Simulation summary

DFT (PBEsol) run on rock-salt LiCl (Fm3̄m), (001) facet, 10.1 Å film (remark: doubtful) finished: mean distance to the closest neighbouring atom = 2.486 Å, smallest interatomic separation = 2.439 Å
DFT (r2SCAN) run on SrZrO3 (Pnma), (001) surface, 8.6 Å film finished: mean distance to the closest neighbouring atom = 2.123 Å, separation of the film's two opposite outermost atomic planes = 7.642 Å, smallest interatomic separation = 1.925 Å
DFT (PBEsol) run on Lu2PBi (R-3m), (11-20) surface, 8.0 Å film finished: mean distance to the closest neighbouring atom = 2.750 Å, separation of the film's two opposite outermost atomic planes = 6.792 Å, smallest interatomic separation = 2.647 Å
rev-vdW-DF2 run on Mn1 P1 Se3 (C2/m), 2D slab, 2 layers finished: mean distance to the closest neighbouring atom = 2.322 Å, distance between the outermost atomic planes = 10.02 Å, average layer spacing d_avg = 6.649 Å
DFT (PBE) run on Ca1 Ge1 Sr1 (Pnma), (100) facet, 8.2 Å film finished: mean distance to the closest neighbouring atom = 3.137 Å, separation of the film's two opposite outermost atomic planes = 7.216 Å, smallest interatomic separation = 2.965 Å
DFT (PBEsol) run on Hg1 Te2 Zn1 (R3m), (112̄0) facet, 8.9 Å film finished: mean distance to the closest neighbouring atom = 2.645 Å, separation of the film's two opposite outermost atomic planes = 7.498 Å, smallest interatomic separation = 2.589 Å
DFT (PBE) run on Hf2Ag (I4/mmm), (100) surface, 4.8 Å film finished: mean distance to the closest neighbouring atom = 2.908 Å, separation of the film's two opposite outermost atomic planes = 3.614 Å, smallest interatomic separation = 2.811 Å
DFT (PBEsol) run on Al2 C2 Ti1 W3 (P3m1), (112̄0) facet, 7.5 Å film finished: mean distance to the closest neighbouring atom = 2.209 Å, separation of the film's two opposite outermost atomic planes = 6.317 Å, smallest interatomic separation = 2.004 Å
DFT (PBEsol) run on ScZnAlO4 (R3m), (11-20) surface, 8.0 Å film finished: mean distance to the closest neighbouring atom = 1.892 Å, separation of the film's two opposite outermost atomic planes = 6.703 Å, smallest interatomic separation = 1.779 Å
DFT (PBEsol) run on FeSi-type RuGe, (001) facet, 9.7 Å film finished: mean distance to the closest neighbouring atom = 2.457 Å, separation of the film's two opposite outermost atomic planes = 8.054 Å, smallest interatomic separation = 2.439 Å
DFT (PBE) run on Fe1 Mn1 Ni1 Pd1 (Ama2), (100) facet, 6.5 Å film finished: mean distance to the closest neighbouring atom = 2.523 Å, separation of the film's two opposite outermost atomic planes = 4.580 Å, smallest interatomic separation = 2.424 Å
DFT (r2SCAN) run on Bi2Sb4Se9, sheet finished: mean distance to the closest neighbouring atom = 2.838 Å, distance between the outermost atomic planes = 6.934 Å, lattice constant a = 4.075 Å, lattice parameter b = 21.21 Å, average distance from Se to its 3 nearest neighbors = 2.880 Å
DFT (r2SCAN) run on Cd3 Se1 Te2 (Imm2), (010) facet, 13.5 Å film finished: mean distance to the closest neighbouring atom = 2.705 Å, separation of the film's two opposite outermost atomic planes = 11.79 Å, smallest interatomic separation = 2.617 Å
DFT (r2SCAN) run on Ag1 Cu2 (P3̄m1), (101̄0) facet, 11.7 Å film finished: mean distance to the closest neighbouring atom = 2.517 Å, separation of the film's two opposite outermost atomic planes = 10.05 Å, smallest interatomic separation = 2.438 Å
DFT (PBEsol) run on Al1 As2 B1 (R3m), (112̄0) facet, 9.2 Å film finished: mean distance to the closest neighbouring atom = 2.150 Å, separation of the film's two opposite outermost atomic planes = 8.310 Å, smallest interatomic separation = 2.047 Å
PBE+D3(BJ) run on rhombohedral Bi2Se3 (R-3m), sheet, 1 layer finished: mean distance to the closest neighbouring atom = 2.901 Å, distance between the outermost atomic planes = 7.040 Å, lattice constant a = 4.124 Å
DFT-LDA run on C1 N2 Nb2 Ta1 (Immm), (010) facet, 6.6 Å film finished: mean distance to the closest neighbouring atom = 2.109 Å, separation of the film's two opposite outermost atomic planes = 4.579 Å, smallest interatomic separation = 2.041 Å
PBE+D3(BJ) run on Bi1 S3 Sb1 (P2₁/m), 2D slab, 1 layer finished: mean distance to the closest neighbouring atom = 2.665 Å, distance between the outermost atomic planes = 6.579 Å, lattice constant a = 3.931 Å, lattice parameter b = 6.885 Å
rev-vdW-DF2 run on Cd1 O2 Pb1 (P4mm), 2D slab, 1 layer finished: mean distance to the closest neighbouring atom = 2.248 Å, distance between the outermost atomic planes = 1.750 Å, lattice constant a = 4.215 Å
DFT (PBE) run on Ag2 Li1 (P3̄m1), (0001) facet, 13.6 Å film finished: mean distance to the closest neighbouring atom = 2.751 Å, separation of the film's two opposite outermost atomic planes = 11.17 Å, smallest interatomic separation = 2.746 Å
DFT (PBEsol) run on Ti1 W1 (Cmmm), (010) facet, 9.0 Å film finished: mean distance to the closest neighbouring atom = 2.657 Å, separation of the film's two opposite outermost atomic planes = 6.768 Å, smallest interatomic separation = 2.600 Å
rev-vdW-DF2 run on O3 Pb1 Sn2 (P2₁/m), 2D slab, 1 layer finished: mean distance to the closest neighbouring atom = 2.214 Å, distance between the outermost atomic planes = 2.491 Å, lattice constant a = 4.057 Å, lattice parameter b = 11.03 Å
DFT (PBEsol) run on B1 Ga1 N2 (R3m), (112̄0) facet, 5.8 Å film finished: mean distance to the closest neighbouring atom = 1.560 Å, separation of the film's two opposite outermost atomic planes = 4.872 Å, smallest interatomic separation = 1.447 Å
DFT (PBEsol) run on TaNbW2Si8 (Cmm2), (010) surface, 4.0 Å film finished: mean distance to the closest neighbouring atom = 2.491 Å, separation of the film's two opposite outermost atomic planes = 2.486 Å, smallest interatomic separation = 2.440 Å